Computed values

## tetragonal ZrH₂(112) on top of orthorhombic ZnSb(010)
r²SCAN+rVV10 results
shortest nearest-neighbor distance across the interface: 2.02 Å
interface dipole Δ: -1.33 eV